Computed values

Formula  Symmetry  Method  Frequency of the lowest Γ-point optical mode (negative values denote imaginary frequencies) [cm^-1]
Ba₂ZrTiO₆ (barium zirconium titanium oxide)  Fm3̄m  PBEsol  107.2